compound	symmetry	method	resistivity times mean free path, ρλ (along c) [10⁻¹⁶ Ω m²]
TaWMoP3	No. 146	PBE	8.547
AuBi	No. 123	PBEsol	8.966
Ti2Ga	P63/mmc	PBE	6.266
LaIrGe3	No. 107	PBE	18.22